| formula | symmetry | case | method | result |
|---|---|---|---|---|
| SeO2 | P212121 | - | LDA | calculated band gap 3.2 eV |
| Pb2GeSn | Pmm2 | at 3 GPa | MACE-MPA-0 (machine-learned potential) | volume 33 Å³ per atom |
| HfScPdAu₃ | Imm2 | - | r2SCAN | formation energy -0.8 eV per atom |
| PtCu₃Ag₂ | P3̄m1 | - | EAM (force field) | lowest optical phonon at the zone centre (negative if imaginary) 38.20 cm⁻¹ |
| ZrTaSnTe₆ | P3m1 | - | rev-vdW-DF2 | density of states within about 0.2 eV of the Fermi level 0.533 states/eV per atom |
| HfTiPd | P4/nmm | on the lattice of HfTiCu | optB88-vdW | density of states within about 0.2 eV of the Fermi level 0.857 states/eV per atom |
| AgHg₂GaSe₂S₂ | Cm | - | r2SCAN | formation energy -0.4 eV per atom |
| Ga3Al2P4As | R3m | - | GFN1-xTB (tight binding) | elastic constant C44 32.66 GPa; Poisson's ratio (Hill average) 0.270; Vickers hardness (empirical estimate) 5.520 GPa; longitudinal speed of sound in a polycrystal 5.790 km/s; transverse speed of sound in a polycrystal 3.249 km/s; elastic Debye temperature 383.3 K |